r2SCAN meta-GGA predicts that a neutral Pt vacancy defect (site 1 of 4) in HfMoPt₄Si₆ in No. 6 (vs. pure elements, 24 atoms/cell) has a defect formation energy of 3.00 eV. DFT (PBEsol) predicts that the (100) surface of CrB-type ScSi in Cmcm (4.0 Å film) has a surface energy of 1.98 J/m2. DFT-LDA predicts that a slab cut parallel to the (010) plane of Hf₂TiIrO₈ (film thickness ca. 10 Å, Miller indices {110} in the underlying tetragonal lattice, Se substitution at the outermost O positions) (remark: doubtful) has a density of states within about 0.2 eV of the Fermi level of 0.254 states/eV per atom. optB86b-vdW predicts that a neutral Ge vacancy defect (site 10 of 12) in ordered Sn₀.₁₂₅Ge₀.₇₅Si₀.₁₂₅ in No. 8 (48-atom host supercell) has a density of states within about 0.4 eV of the Fermi level of 0.140 states/eV per atom.